Simulation summary

| compound | space group | system | method | remark | result |
|---|---|---|---|---|---|
| Sr2Ca2Au | C2/m, No. 12 | barium on the strontium site, 1 out of 12 | DFT (r2SCAN) | doubtful: the cells may differ in a second way, such as a distortion that only some of them made, so their differences needn't come from the stated change | density of states within about 0.4 eV of the Fermi level 0.984 states/eV per atom |
| Ti2TaSn | P42/mmc, No. 131 | neutral tin vacancy, 32 atoms per supercell, pure elements as reference | hybrid DFT (HSE06) | doubtful: it includes the strain energy of another functional's geometry | formation energy 4.57 eV |
| Ca6Sn2O | P-3m1, No. 164 | - | DFT (r2SCAN) | - | lattice constant a 6.936 Å; lattice constant c 5.694 Å |
| Mn2IrAl | F-43m, No. 216 | - | DFT-LDA | - | net magnetic moment 1.59 μB/atom |
| Hf4FePt | P4/mcc | (101) surface, 8.3 Å film | hybrid DFT (HSE06) | doubtful: it includes the strain energy of another functional's geometry | surface energy 1.95 J/m2 |
| (1 0 0)-oriented BaAg2In2 surface | P4/nmm, No. 129 | thickness t = 4.8 Å | WC | - | density of states within about 0.2 eV of the Fermi level 0.645 states/eV per atom |
| Ru3Al2B2 | Cmmm, No. 65 | - | hybrid DFT (HSE06) | - | density of states within about 0.4 eV of the Fermi level 0.231 states/eV per atom |
| In3Ga4AlN8 | R3m, No. 160 | neutral interstitial indium, 48 atoms per supercell, pure elements as reference | PET-OMat-S (machine-learned potential) | - | formation energy 4.69 eV |